{"formula": "tetragonal In3NiSc4", "sg": "P4/mmm, #123", "case": "neutral vacancy on the scandium sublattice (VSc) (13-fold site), 32-site supercell, all Δμ = 0 relative to the elemental phases", "xc": "DFT (PBEsol)", "remark": "doubtful", "E_f [eV]": 2.05}